First-principles data

amorphous HfO2 with 6.7 OH groups/nm², surface O atom (bonded to 3 Hf; 3.9 Å below the adsorbate-free surface's top heavy atom) beside reacted SiH3Cl (split into SiH3 (on O) and Cl (on Hf)), coverage 0.84 per nm² | r2SCAN on r2SCAN+rVV10 geometries (remark: one small patch, and a learned potential made the glass; other products may be lower) | atoms-in-molecules (AIM) charge on O in the ground state: -1.27 e | Q_Bader of O (final state, incl. core-hole charge): -0.78 e